Computed values

CuGaSe2, doped with 10^17 cm⁻³ Mg, grown at 950 °C with anion share 1 and copper share 0.6 was studied in VASP (PBEsol with hybrid band edges) (remark: a lower limit), where its log10 of the solubility per cm³ equals 21.50.
The (001) surface of Eu2Cu4As5 [I4/mmm] was studied in RPBE, where its adsorption energy of H by RPBE equals -0.06 eV and its adsorption energy of CH3 by RPBE equals 0.54 eV.
Within HSE06 with charged-cell correction, aluminum-doped 4H-SiC with a doping concentration of 10^19 cm⁻³, annealed at 1200 °C after growth at 2000 °C, an anion share of 1 and a hydrogen pressure of 10^−1 bar (remark: hydrogen from H2 or its compound with the anion, whichever gives it the lower chemical potential) is found to have an acceptor level of 0.213 eV.
Within r²SCAN, CsLiY2O4 [P63/mmc] is found to have a formation energy of -2.97 eV per atom.
Within RPBE, ZnZr (100) [Pm-3m] is found to have an adsorption energy of Cl by RPBE of -2.75 eV, an adsorption energy of OH by RPBE of -2.17 eV and an adsorption energy of Cl less that of OH by RPBE of -0.58 eV.
Within GGA-PBE, the (01-12) surface of CeZrOs4 [P-3m1] is found to have a work function of 3.69 eV.
LiSiBO4 [Pc] was studied in r²SCAN, where its formation energy equals -2.77 eV per atom.
FeLaSi [P4/nmm] was studied in r²SCAN, where its largest atomic moment equals 2.42 μB, its magnetisation equals 0.00 T, its size of the spin polarisation at Fermi level equals 0.0 % and its lead of parallel spins over the best other order equals -152 meV per magnetic atom.
Within r²SCAN, cubic perovskite AgMgF3 [Pm-3m] is found to have a magnetic moment of 0.00 μB per atom.
Be-doped AlAs (10^17.2 cm⁻³) grown at 900 °C with an anion share of 0.1 was studied in VASP (PBEsol) (remark: in holes, at the solubility limit), where its log10 of the doping limit per cm³ equals 19.15.
Zr2Hf (001) [Cmcm] was studied in r²SCAN, where its surface energy equals 1.82 J/m².
La2CaS3F2 [P4/nmm] was studied in r²SCAN, where its volume equals 20.2 Å³ per atom.